MgCdGe<sub>2</sub>P<sub>4</sub> (space group I-4) | r2SCAN | elastic constant (C11) 112 GPa | elastic constant (C12) 53.1 GPa | elastic constant (C13) 58.0 GPa | elastic constant (C33) 93.8 GPa | elastic constant (C44) 51.0 GPa | elastic constant (C66) 46.3 GPa
Sc<sub>3</sub>Ru<sub>2</sub>In (space group P4/mmm) | r2SCAN | elastic constant (C11) 214 GPa | elastic constant (C12) 66.7 GPa | elastic constant (C13) 84.2 GPa | elastic constant (C33) 137 GPa | elastic constant (C44) 57.7 GPa | elastic constant (C66) 55.5 GPa
Pd<sub>5</sub>Ag<sub>4</sub>Au (space group P4/mmm) | r2SCAN | elastic constant (C11) 216 GPa | elastic constant (C12) 89.6 GPa | elastic constant (C13) 131 GPa | elastic constant (C33) 179 GPa | elastic constant (C44) 66.4 GPa | elastic constant (C66) 25.1 GPa
orthorhombic samarium cobaltite | r2SCAN+U | elastic constant (C44) 104 GPa | elastic constant (C55) 133 GPa | elastic constant (C66) 119 GPa